Computed values

| Compound | Space group | Case | Theory | Remark | Result |
|---|---|---|---|---|---|
| MgNiGe | Pnma, No. 62 | relaxed using the r2SCAN functional, b the shortest axis and c the longest | HSE06 + Boltzmann transport with a constant relaxation time | the same calculation in r2SCAN missed its lab check on Hall coefficients for a constant mean free path; the mean Hall coefficient's sign depends on the scattering that is assumed; so anisotropic that a polycrystal's value can lie far from the mean | low-field Hall coefficient R$_{0}$ for H ∥ a at T = 295 K 2.24 ×10⁻¹⁰ m³/C; ordinary R$_{H}$ at 295 K (H ∥ b, low-field limit, negative if electron-like) 0.423 ×10⁻¹⁰ m³/C; low-field ordinary Hall coeff. (295 K, B ∥ c, n-type negative) 1.21 ×10⁻¹⁰ m³/C; ordinary ⟨R$_{H}$⟩ (295 K, B → 0, orientation average) 1.29 ×10⁻¹⁰ m³/C |
| beta-Si3N4 | P63/m | P on Si's site, net spin 1 μB at charge 0 and 0 μB at charge -1, in a metastable form at charge 0 | HISS + one-dimensional multiphonon theory with HSE06 coupling | one charge is never the lowest (negative U); it has rearranged away from the named sites; one vibration describes it poorly; near or past the s-wave limit, so it only shows fast capture; such values missed their lab check badly, and real capture can be far faster | direct multiphonon electron capture cross-section at room temperature, charge state 0 2.9e-12 cm² |
| monoclinic HfO2 | P21/c | Sn on Hf's site, net spin 1 μB at charge +1 and 0 μB at charge 0 | DD-r2SCAN | from an extrapolated curve; such values missed their lab check | E$_{rel}$ (q = +1, from the q = 0 geometry) 1.17 eV; Huang-Rhys parameter for charge state +1, from the relaxed geometry of charge state 0 37 |
| P21/c phase of ZrO$_{2}$ | - | epitaxially strained to the (001) plane of the polar phase at -3% biaxial strain, in its own lowest-energy orientation | r2SCAN+rVV10 | - | effective coordination number (ECN) of Zr 6.6; mean bond length around Zr 2.115 angstrom; effective coordination number (ECN) of O 3.4; mean bond length around O 2.114 angstrom |
| wurtzite ZnO with an oxygen vacancy at a 180° domain wall on the (10-10) plane | - | IDB* boundary (zigzag), defect carrying charge +2, sheet density of one defect per 201 Å², wall translated with a flat profile | HSE06 on r2SCAN+rVV10 geometries | not checked against measurements; uncorrected for its images' field, which can attract the wall | easier-direction activation barrier for a domain-wall step across the defect 2.058 eV; domain-wall step barrier through the defect, harder direction 2.553 eV; largest overall uphill energy for the domain wall to get past the defect, easier of the two directions 3.126 eV; overall energy barrier for the domain wall to pass the defect, harder direction 3.150 eV |
| a shorted capacitor of tetragonal (P4mm) PbTiO3 (001) between SrO-ended SrRuO3(001) electrodes | - | 17 cation planes thick, ending in TiO2, cubic perovskite SrRuO3 strained to fit the film, abrupt single-domain model, with Zr in place of all the outermost cations at its top interface, polarized away from the top interface, planes counted from the interface that the polarization points away from | r2SCAN+rVV10 | not checked against measurements | average cation charge from Bader analysis in cation layer 13 2.31 e; average cation charge from Bader analysis in cation layer 14 1.43 e; average cation charge from Bader analysis in cation layer 15 2.30 e; average cation charge from Bader analysis in cation layer 16 1.43 e; average cation charge from Bader analysis in cation layer 17 2.28 e |
| bare TiN(100) | - | S atom (in CH3O2S; bonded to 2 O and C) of reacted MeSO3H (split into CH3O2S (on Ti) and OH (on Ti)), coverage 0.86 per nm² | PBEsol ΔSCF on r2SCAN+rVV10 geometries | not checked against measurements; other products may be lower | core-level S 2p3/2 binding-energy shift (relative to S bonded to 3 O and C in gaseous MeSO3H, after adding the adsorbate-free surface's work function) -4.91 eV |
| reaction Ni(tmeda)Cl2* + SiH3* → Ni(tmeda)Cl* + SiH3Cl* on Si-terminated NiSi2(111) | - | tmeda: tetramethylethylenediamine | optB88-vdW//rev-vdW-DF2 | the same calculation in rev-vdW-DF2 missed its lab check; the path may rise further; only an estimate, as no saddle converged; further bonds break past the saddle | E$_{act}$ vs. separately adsorbed reactants 0.96 eV |
| the gas-phase reaction SiH2(NEt2)2 + NH3 → SiH2(NH2)(NEt2) + HNEt2 | - | - | transition-state theory on ωB97M-V//PBE0-D3(BJ) | not checked against measurements; the barrier from the reactants' complex may be much higher | common logarithm of the pseudo-unimolecular rate constant in s⁻¹ at 200 °C with the co-reactant at 100 Pa -11.4; common logarithm of the pseudo-unimolecular rate constant in s⁻¹ at 300 °C with the co-reactant at 100 Pa -9.1; common logarithm of the pseudo-unimolecular rate constant in s⁻¹ at 400 °C with the co-reactant at 100 Pa -7.5 |
| IrAl | Pm-3m, No. 221 | free-standing [110] NW (diameter 0.98 nm), longitudinal transport at 300 K, one 24-atom Al$_{12}$Ir$_{12}$ unit per period | PBEsol + non-self-consistent spin-orbit coupling on rescaled r2SCAN geometries | not checked against measurements | conductance in the ballistic limit 4.93 G₀; specific ballistic conductance G$_{b}$/A 0.504 ×10¹⁵ S/m²; area-normalized ballistic conductance relative to bulk 1.64; conductivity ratio σ/σ$_{bulk}$ assuming equal, constant relaxation times 0.798 |
| gaseous Si(nPr)F3 | - | name: trifluoro(propyl)silane | ωB97M-V//ωB97X-D3(BJ) | - | E(cation//cation) − E(cation//neutral) -1.06 eV |
| Ru(0001) (clean surface) | - | O atom (in C5O5W; bonded to C; one of 3 alike) of reacted W(CO)6 (split into C5O5W (on Ru) and CO (on Ru)), 0.99 nm⁻² coverage | r2SCAN+rVV10 | other products may be lower | d_O-C 1.15 angstrom; vertical distance above the highest heavy atom of the adsorbate-free surface 3.7 angstrom |
| bulk Cu | Fm-3m | etch reaction Cu(s) + Hacac(g) → Cu(acac)(g) + 0.5 H2(g) | RPBE//r2SCAN+rVV10 | only r2SCAN+rVV10 has a lab check's verdict | energy of the overall reaction per atom removed 1.93 eV |
| Y-substituted wurtzite AlN (16.7% cation-site substitution) | - | (0001) monodomain film, in-plane biaxial strain -2%, a single quasi-random Al$_{40}$Y$_{8}$N$_{48}$ configuration | r2SCAN+rVV10 | - | clamped-ion piezoelectric coefficient e33 -0.61 C/m²; internal-strain term of e33 1.98 C/m²; frozen-ion elastic constant C33 438 GPa |
| Rh(cyclo[C(CHCH$_{3}$)CHCHCHCH]) adsorbed at the (211) face of Rh | - | - | RPBE//rev-vdW-DF2 | the same calculation in rev-vdW-DF2 missed its lab check | formation energy E$_{f}$ with respect to solid rhodium and gaseous CH$_{4}$ and H$_{2}$ 7.37 eV |
| second transition state in the aqueous oxidation of the Ge-Ge bond of GeH2F-GeH3 (a cluster model of germanium) by peracetic acid | - | 3 further explicit waters, etchant at 1 mol/L, multistep oxidation; at this point: Ge-O forms, Ge-Ge breaks, O-O breaks and 2 H transfers | ωB97M-V/SMD//B3LYP-D4 | probably too high, as this functional overestimates saddles with a long O-O bond | Ge-Ge WBO (bond to leaving group) 0.67; IAO charge on the central Ge atom 0.86 e; IAO partial charge of the leaving germanium atom 0.30 e |
| dissociative electron capture by gaseous SiOBr to give SiO⁻ and atomic bromine | - | - | B2GP-PLYP-D3(BJ)//ωB97X-D3(BJ) | not checked against measurements | thermochemical threshold at 0 K 1.16 eV |
| wurtzite AlN | P63mc | Cl on N's site, charge +2 | HSE06 (partly with r2SCAN force constants) + T-matrix | not checked against measurements; the defect's scattering is probably a little low; a weak resonance can come from the cell's size | phonon frequency at the scattering resonance 5.0 THz |
| dissociation of adsorbed Si$_{3}$H$_{8}$ into adsorbed SiH$_{3}$SiH$_{2}$ and SiH$_{3}$ on Si-terminated TaSi$_{2}$(10-12) with 9.2 preadsorbed Cl atoms per nm² | - | 1.53 nm² surface supercell | RPBE//rev-vdW-DF2 | not checked against measurements; the surface itself rearranges; it may split as it lands; the layer rearranges into a higher form than its reference, and a lower one may exist; may include a further rebuilding of the surface; the layer is metastable | reaction energy at infinite separation of the adsorbed species 2.87 eV |
| the first intermediate in the aqueous cleavage of the Si-Si bond of Si(OH)-Si under the dimer of a nine-atom cage cut from Si(100) and capped with H (a cluster model of silicon) by HF2⁻ | - | 3 further explicit waters, etchant at 1 mol/L, associative path; at this point: adduct | ωB97M-V/SMD//B3LYP-D4 | - | Si-Si WBO (bond to leaving group) 0.79; IAO charge on the central Si atom 0.79 e; IAO partial charge of the leaving silicon atom 0.06 e; Wiberg bond order of the new Si–F bond 0.33 |
| SiBr$_{3}$CH$_{3}$ on Si-terminated Mo$_{3}$Si(110) | - | - | optB88-vdW//rev-vdW-DF2 | the same calculation in rev-vdW-DF2 missed its lab check on binding energies; an adsorbed state has a lower form, perhaps behind a barrier | harmonic free energy of adsorption at 10 Pa and 200 °C 0.57 eV; harmonic free energy of adsorption at 10 Pa and 300 °C 0.82 eV; harmonic free energy of adsorption at 10 Pa and 400 °C 1.08 eV |
| unpassivated silicon (100) in the p(2×2) tilted-dimer structure | - | Cl atom (in ClMoO2; bonded to Mo) of the adsorbed product of the step MoO2Cl2 → MoO2Cl* + Cl*, 0.85 nm⁻² coverage | PBEsol ΔSCF on r2SCAN+rVV10 geometries | its lab check passed, but had no case like this; the product may have lower forms; less sure, as electrons probably drifted into a level that the hole pulls down | chlorine 2p3/2 ionisation energy referred to the adsorbate-free surface's vacuum level after calibration against a single measured line 203.79 eV |
| WSi2 | I4/mmm | C11b structure, under a constant hydrostatic pressure of 8 GPa, in shear on (110) along [1-11], other stresses relaxed, stress and strain counted from the hydrostatic state | r2SCAN | - | Si–Si distance for the most elongated Si–Si neighbor pair under 17.5% shear strain 2.834 angstrom; Si–Si distance for the most elongated Si–Si neighbor pair under 21% shear strain 2.886 angstrom; Si–Si distance for the most elongated Si–Si neighbor pair under 24.5% shear strain 2.933 angstrom; Si–Si distance for the most elongated Si–Si neighbor pair under 28% shear strain 2.978 angstrom |
| H$_{2}$O$_{2}$-mediated Si–O bond scission in the SiO$_{2}$ model cluster Si(OSiH$_{3}$)(OH)$_{2}$-OSiH$_{3}$ in water without cleavage of the etchant's O–O bond | - | 3 additional explicit H₂O, etchant at 1 mol L⁻¹, associative reaction path | ωB97M-V/SMD//B3LYP-D4 | this method missed its lab check | ΔE$_{el}$(separated reactants → reactant complex) -44.5 kJ mol⁻¹; electronic energy of TS1 (Si–O bond formation and H transfer) relative to the separated reactants 4.9 kJ mol⁻¹; electronic energy of the first intermediate (adduct) relative to the separated reactants 3.4 kJ mol⁻¹; electronic energy of TS2 (H transfer) relative to the separated reactants 16.7 kJ mol⁻¹; electronic energy of the addition intermediate Int2 relative to the separated-reactant asymptote 9.9 kJ mol⁻¹; third-step (Si–O bond scission) transition-state electronic energy relative to the reactants at infinite separation 14.9 kJ mol⁻¹ |
| Si0.5Ge0.5(100)-(2×1), with one Cl on each dimer atom | - | etch step (*Si)2GeCl2 + Cl(g) → (*Si)GeCl3 + *Si• (Cl• breaking the Ge-Si back bond, from the Ge side; once the site has reacted with 1 Cl2), at a site where one Ge atom starts bonded to Cl at 2.14, Cl at 2.24, Si at 2.37, Si at 2.46 Å, 1.22 nm² cell | rev-vdW-DF2//r2SCAN+rVV10 | not checked against measurements; includes the strain of a crowded layer; one random arrangement of the alloy; the path was followed in a higher electronic state; without the halogen atom's spin-orbit coupling | energy change from the separated reactants to the product -1.92 eV |
| magnesium- and zirconium-codoped wurtzite AlN, with 4.17% and 4.17% of cation sites occupied, respectively | - | fully relaxed, single Al$_{44}$Mg$_{2}$Zr$_{2}$N$_{48}$ SQS | r2SCAN | - | piezoelectrically stiffened longitudinal sound velocity along the c axis 10.48 km s⁻¹ |
| surface reaction CCC_ads → C2_ads + C$_{ads}$ over Mo(321) | - | - | RPBE//rev-vdW-DF2 | - | activation barrier relative to the adsorbed reactant 0.45 eV |
| amorphous mixed oxide of indium, gallium and zinc in the atomic proportions 3:1:2 | - | O atom (bonded to 1 In, 1 Ga and 1 Zn; 3.35 Å from the defect) at interstitial H (charge -1; as a hydroxyl; nearest metals Ga at 2.4 Å, In at 2.6 Å, In at 2.7 Å, Zn at 3.3 Å and In at 3.6 Å) | r2SCAN | such values missed their lab check; a learned potential made the glass; it may ionize in a larger cell; metals trap two of the electrons, and in HSE06 such forms are almost never as stable as charge +1 | oxygen-17 quadrupolar coupling C_Q 5.02 MHz; asymmetry η$_{Q}$ of the quadrupole coupling tensor 0.61 |
| amorphous mixed oxide of indium, gallium and zinc in the atomic proportions 1:3:2 | - | O atom (bonded to 2 Ga and 1 Zn; 2.56 Å from the defect) at an O vacancy holding one H (charge -1; as H on metal; the missing O was bonded to 1 Ga and 3 Zn; nearest metals Ga at 1.6 Å, Zn at 1.6 Å, Ga at 2.0 Å, Ga at 3.2 Å and Ga at 3.3 Å) | HSE06 on r2SCAN geometries | such values missed their lab check; a learned potential made the glass; it may ionize in a larger cell; metals trap two of the electrons, and in HSE06 such forms are almost never as stable as charge +1 | oxygen-17 quadrupolar coupling C_Q 4.26 MHz |
| Pb2ZrTiO6 | R3m | Sn on Pb's site, on the 3a site with 9 O neighbours at a mean 2.77 Å, in the growth that favours it most, with chemical potentials relative to the elements of -0.8 eV for Sn and 0 eV for Pb | r2SCAN with HSE06 band edges | not checked against measurements | E$_{form}$ at the VBM (q = +2) -1.58 eV; E$_{form}$ at the VBM (q = +1) 0.12 eV; E$_{form}$ at the VBM (q = 0) 1.12 eV; defect formation energy E^f for a mid-gap Fermi level 1.12 eV |
| water-solvated dianion C$_{10}$H$_{14}$N$_{2}$O$_{8}$²⁻ | - | singlet, protonated at amine N ×2; ligand, in any protonation state: ethylenediaminetetraacetate | B3LYP-D4/C-PCM with no outer waters | - | highest normal-mode frequency (harmonic) 3180 cm-1 |
| amorphous TiO$_{2}$ with 4.1 OH nm⁻² after the reaction O-H* + MoOF$_{4}$ → O-MoOF$_{3}$* + HF | - | reaction MoOF3* + H2 → MoHF3(OH)*, 1.46 nm² supercell, gas pressure 10 Pa | transition-state theory on optB88-vdW//r2SCAN+rVV10 | not checked against measurements; one patch of a glass that a learned potential made; the product can fall back, so it assumes a further step that takes 1 s; the reference surface relaxed to a lower form; with estimated vibrations | log10 of net reaction events per site per second at 150 °C, disregarding competing reactions -23.4; log10 of net reaction events per site per second at 250 °C, disregarding competing reactions -21.2; log10 of net reaction events per site per second at 350 °C, disregarding competing reactions -19.7; log10 of net reaction events per site per second at 450 °C, disregarding competing reactions -18.6 |